Calculated properties

Formula	Symmetry	Functional	Remark	Total magnetic moment per atom [μ_B/atom]
SbAsTe3	P21/m	r2SCAN+rVV10	-	0.00
monoclinic Ca2NdTaO6	P21	DFT-r2SCAN	4f moments left out	0.00
tetragonal Li2MgZrO4	I-4m2	DFT-HSE06	-	0.00
Ca4MgPb3	I4/mcm	DFT-r2SCAN	-	0.00
cubic Li2PdGe	F-43m	r2SCAN+rVV10	-	0.00
tetragonal Fe11Co5	P4/mmm	DFT-r2SCAN	-	2.42
tetragonal zinc cyanamide	I-42d	DFT-r2SCAN	-	0.00
Hf2Ga	I4/mcm	DFT-r2SCAN	-	0.00
orthorhombic Hf3B4	Immm	vdW-DF3-opt2	-	0.00
Y3As2Se	Immm	DFT-r2SCAN	-	0.00
AgZn2InTe4	I-42m	DFT-HSE06	-	0.00
hexagonal Th2PtAs2	P63/mmc	rev-vdW-DF2	-	0.00
tetragonal Ag2BeSnTe4	I-4	r2SCAN+rVV10	-	0.00
orthorhombic calcium tellurate	Pbcn	DFT-r2SCAN	-	0.00
orthorhombic cesium hypophosphite	Pnma	DFT-r2SCAN	-	0.00
tetragonal Sc3Pt2	P4/mbm	r2SCAN+rVV10	-	0.00
orthorhombic Ga2VO4	Imma	DFT-r2SCAN	-	0.00
monoclinic cobalt metaphosphate	C2/c	r2SCAN+U	the magnetic order is undecided	0.17
orthorhombic SrCa2Zn2	Cmmm	DFT-r2SCAN	-	0.00
orthorhombic AgAlTeS	I212121	DFT-r2SCAN	-	0.00
monoclinic yttrium diselenide	C2/m	DFT-r2SCAN	-	0.00
Ba2ZnGe2O7	P-421m	DFT-HSE06	-	0.00
trigonal Ba3Si6O9N4	P3	DFT-r2SCAN	-	0.00
rhombohedral Pr4N3	R-3m	DFT-r2SCAN	4f moments left out	0.06
hexagonal Cs3VF8	P63mc	r2SCANh	-	0.00
monoclinic Ho2V2C3	C2/m	DFT-r2SCAN	4f moments left out	0.00
orthorhombic K3Sr3Zn	Imm2	DFT-r2SCAN	-	0.00
monoclinic CuNpS2	P21/c	DFT-r2SCAN	-	1.00
BiTe	Fm-3m	r2SCAN+rVV10	-	0.00
hexagonal Sm2TcAl3	P63/mmc	DFT-r2SCAN	4f moments left out	0.00
cubic Sc3ZrN3	I-43m	DFT-r2SCAN	-	0.00
orthorhombic MgInCrS4	Imma	DFT-r2SCAN	-	0.00